According to DFT (LDA), the (010) surface of ScInS3 (space group Cm) (3.8 Å film) has an ionization potential of 6.6 eV.
At the DFT-PBEsol level, the (11-20) surface of MgHgZnTe3 (space group P3m1) (6.7 Å film) shows a surface energy σ of 0.3 J/m².
At the DFT-PBEsol level, cubic Y6Tl2SiC (space group Fm-3m) shows a crystal density of 6.246 g/cm³, an average nearest-neighbor distance of 2.670 angstrom, a length of lattice vector a of 10.15 angstrom, an average distance from C to its 6 nearest neighbors of 2.407 angstrom and an average distance from Si to its 6 nearest neighbors of 2.666 angstrom.
At the DFT-PBE level, the (11-20) surface of delafossite CuYO2 (space group R-3m) (5.3 Å film) shows a surface energy σ of 1.0 J/m².
At the B3LYP level, a neutral In vacancy (V(In)) (next to 1 N) in monoclinic In6NP5 (space group P2) (24-atom supercell) (remark: doubtful) shows a net magnetic moment of the simulation cell (spin only) of 0.000 μB and a maximum site-projected spin moment of 0.006 μB.
According to DFT-PBEsol, a neutral Al vacancy (V(Al)) (site 2 of 5) in monoclinic GaAl5P6 (space group Cm) (36-atom supercell) (remark: doubtful: the moment doesn't fit the electron count, so bands are partly filled on this k-mesh) has a net magnetic moment of the simulation cell (spin only) of 1.228 μB and a maximum site-projected spin moment of 0.179 μB.
According to DFT-PBEsol, the (10-10) facet of hexagonal TiPdGe (space group P-62m) (film thickness 9.5 Å) has a surface energy σ of 2.0 J/m².
At the MACE-MPA-0 (machine-learned potential) level, the (010) facet of orthorhombic IrIn2 (space group Fddd) (film thickness 7.5 Å) shows a surface energy σ of 0.9 J/m².
According to GFN1-xTB (tight binding), Sb at the Ge position (Sb(Ge)) (site 1 of 5) in monoclinic Ge5Si3C2 (space group Cm) (20% Sb-doped) has an electronic density of states near the Fermi level (within about 0.4 eV) of 0.210 states/eV per atom.
According to DFT-PBEsol, the (11-20) facet of rhombohedral CdPbSTe (space group R3m) (film thickness 4.2 Å) has an ionization potential of 5.1 eV.
According to DFT-PBE, the (010) facet of orthorhombic MnVP2 (space group Pmn21) (film thickness 15.8 Å) (remark: doubtful) has a work function φ of 4.6 eV.
According to DFT-PBEsol, the (11-20) facet of rhombohedral Pb3Cd2S3Te2 (space group R3m) (film thickness 4.2 Å) has an E_vac − E_CBM of 3.3 eV.
According to DFT-PBEsol, Ga at the Al position (Ga(Al)) in wurtzite aluminum nitride (space group P63mc) (1 in every 24 substituted) has a computed widest gap in the density of states around E_F of 4.202 eV and a computed HOMO-LUMO gap of 4.202 eV. Measurements on undoped AlN (wurtzite, P63mc) find a band gap of 6.0 eV (300 K).
According to DFT-PBE, tetragonal Fe3Co2Ni (space group P4/mmm) has an electronic density of states near the Fermi level (within about 0.4 eV) of 1.000 states/eV per atom, an electron spin polarization in an energy window around E_F of -68.74 % and a maximum site-projected spin moment of 2.776 μB.
According to DFT (LDA), the (11-20) facet of rhombohedral Ga3AlAs4 (space group R3m) (film thickness 8.0 Å) has an E_vac − E_CBM of 4.2 eV.
According to AM05, a neutral Ge vacancy (site 2 of 2) in SiGe2N4 (space group P21/m) (28-atom cell) has a computed widest gap in the density of states around E_F of 2.386 eV and a computed HOMO-LUMO gap of 0.000 eV.
At the rev-vdW-DF2 level, a 2D sheet of tetragonal LiSbO2 (space group P4mm) (number of layers: 2) shows an average nearest-neighbor distance of 1.993 angstrom, a distance between the outermost atomic planes of 5.807 angstrom and a mean interlayer spacing ⟨d⟩ of 4.325 angstrom.
According to PET-OMAD-S (machine-learned potential), orthorhombic MoP2 (molybdenum diphosphide) (space group Cmc21) has a volume of 14 Å³/atom.
At the DFT-PBEsol level, the (11-20) facet of rhombohedral Al4AsSb3 (space group R3m) (film thickness 4.3 Å) shows an ionization potential of 5.3 eV.
At the DFT (LDA) level, a 2D sheet of rhombohedral NbSTe (space group R3m) (number of layers: 2) (remark: doubtful) shows a work function φ of 5.1 eV.
At the DFT-PBE level, tetragonal LaSn2Pb (space group P4/mmm) shows a crystal density of 8.374 g/cm³, an average nearest-neighbor distance of 3.444 angstrom, a length of lattice vector a of 4.877 angstrom, a lattice parameter c of 4.865 angstrom, an average distance from Pb to its 12 nearest neighbors of 3.446 angstrom and an average distance from Sn to its 12 nearest neighbors of 3.446 angstrom.
According to PET-OMat-S (machine-learned potential), S at the Ge position (S(Ge)) in wurtzite SiGe (1 in every 18 substituted) has a ΔE_sub of 1.1 eV.
At the DFT (r2SCAN) level, Nb4CN (space group P21/m) shows an electronic density of states near the Fermi level (within about 0.4 eV) of 0.411 states/eV per atom.
According to MACE-MPA-0 (machine-learned potential), cubic Pb2RuFeO6 (space group Fm-3m) (remark: not the ground state) has an arithmetic mean of the Voigt and Reuss shear moduli of 55.54 GPa, an E_Hill of 149.8 GPa, a c11 of 241.3 GPa, a c12 of 126.8 GPa, a c44 of 54.44 GPa and a Γ-point frequency of the computational cell's topmost phonon branch of 701.6 cm⁻¹.